First-principles data

Calculations on tetragonal Nb2FeB2 [P4/mbm, no. 127] with r²SCAN yield a K0 of 247 GPa.